With r2SCAN, we obtain for Li2HgSiO4 (space group Pnma) a theoretical electronic band gap of 1.8 eV. With r2SCAN, we obtain for Al$_3$Yb (space group P6$_3$/mmc) an area-weighted mean surface energy from the Wulff construction of 1.25 J/m^2, a surface area fraction of the dominant form on the equilibrium crystal shape of 45 %, a flatness of the equilibrium crystal habit of 1, an elongation of the Wulff polyhedron of 1.13, a sphericity of the Wulff shape of 0.95 and a formation energy at a particle size of 5 nm of -0.193 eV atom⁻¹.